Compound  Space group  System  Method  Mean distance to the nearest neighbour [Å]  Shortest distance from Hf to its first shell of neighbours [Å]  Longest distance from Hf to its first shell of neighbours [Å]
rock-salt HfN  Fm-3m  +2% biaxial strain in the (111) plane, other dimensions held  r2SCAN meta-GGA  2.293  2.293  2.293